DFT results

Calculations on C2SbO3 (C2/m) with HSE06+D3 yield an average distance between Sb and its 5 nearest neighbours of 2.177 Å.